compound, case, method, density of states within about 0.4 eV of the Fermi energy [states/eV per atom], spin polarization around the Fermi energy [%], maximum atom-resolved spin moment [Bohr magnetons]
L12-ordered CoPd3, "neutral antisite Pd on the Co sublattice, calculated in a cell of 32 atoms", GGA-PBEsol, 1.433, -56.23, 2.149